DFT results

Ca3MgSn (Cmcm, orthorhombic) by r²SCAN -> hyperbolic window width 0.19 eV, avg. Im ε_inter for λ from 800 to 2500 nm 20
CaHfCu2 (P4/mmm, tetragonal) by r²SCAN -> hyperbolic window width 0.00 eV, avg. Im ε_inter for λ from 800 to 2500 nm 24
SrAg2In6 (P4/mmm, tetragonal) by r²SCAN -> hyperbolic window width 0.00 eV, avg. Im ε_inter for λ from 800 to 2500 nm 69
MgHfAgIn (P4mm) by r²SCAN -> hyperbolic window width 0.00 eV, avg. Im ε_inter for λ from 800 to 2500 nm 34
Zr4C2SbP (P-6m2) by r²SCAN -> hyperbolic window width 0.01 eV, avg. Im ε_inter for λ from 800 to 2500 nm 42
Zr4CNS2 (P-3m1, trigonal) by r²SCAN -> hyperbolic window width 0.00 eV, avg. Im ε_inter for λ from 800 to 2500 nm 25
Ir2ZrAl (I4/mmm) by r²SCAN -> hyperbolic window width 1.60 eV, avg. Im ε_inter for λ from 800 to 2500 nm 6.5
TbCd2 (P6/mmm, hexagonal) by r²SCAN -> hyperbolic window width 0.00 eV, avg. Im ε_inter for λ from 800 to 2500 nm 20
SrNiAuSn2 (P4/nmm, tetragonal) by r²SCAN -> hyperbolic window width 0.00 eV, avg. Im ε_inter for λ from 800 to 2500 nm 28
AgPdF4 (I4/mcm, tetragonal) by r²SCAN -> hyperbolic window width 0.00 eV, avg. Im ε_inter for λ from 800 to 2500 nm 5.4
BaSrPtAg (Amm2, orthorhombic) by r²SCAN -> hyperbolic window width 0.00 eV, avg. Im ε_inter for λ from 800 to 2500 nm 13
V12Rh3Ir (Pmmm) by r²SCAN -> hyperbolic window width 0.00 eV, avg. Im ε_inter for λ from 800 to 2500 nm 69
La2Pd3Zn4Ga (P-4m2, tetragonal) by r²SCAN -> hyperbolic window width 0.00 eV, avg. Im ε_inter for λ from 800 to 2500 nm 49
Y2Rh5Zn5 (Pmmm) by r²SCAN -> hyperbolic window width 0.00 eV, avg. Im ε_inter for λ from 800 to 2500 nm 42
SrMg6Cu2 (P4/mmm, tetragonal) by r²SCAN -> hyperbolic window width 0.00 eV, avg. Im ε_inter for λ from 800 to 2500 nm 38
Fe2MnGa (P4/mmm, tetragonal) by r²SCAN -> hyperbolic window width 0.00 eV, avg. Im ε_inter for λ from 800 to 2500 nm 49
SrPt3In2 (P6/mmm, hexagonal) by r²SCAN -> hyperbolic window width 0.00 eV, avg. Im ε_inter for λ from 800 to 2500 nm 34
Ca3Mg7Cu4 (C2/m, monoclinic) by r²SCAN -> hyperbolic window width 0.00 eV, avg. Im ε_inter for λ from 800 to 2500 nm 49
Ta2Nb3Mo2 (R-3m, rhombohedral) by r²SCAN -> hyperbolic window width 0.00 eV, avg. Im ε_inter for λ from 800 to 2500 nm 41
CaGa2Bi (P4/mmm, tetragonal) by r²SCAN -> hyperbolic window width 0.00 eV, avg. Im ε_inter for λ from 800 to 2500 nm 59
SrSc4S6 (Cmcm, orthorhombic) by r²SCAN -> hyperbolic window width 0.62 eV, avg. Im ε_inter for λ from 800 to 2500 nm 7.2
Sr2Ag5Zn4 (Fmmm, orthorhombic) by r²SCAN -> hyperbolic window width 0.00 eV, avg. Im ε_inter for λ from 800 to 2500 nm 51
BaPd2Al2 (I4/mmm, tetragonal) by r²SCAN -> hyperbolic window width 0.00 eV, avg. Im ε_inter for λ from 800 to 2500 nm 37
Sc3Pd4Zn4 (Immm, orthorhombic) by r²SCAN -> hyperbolic window width 0.00 eV, avg. Im ε_inter for λ from 800 to 2500 nm 55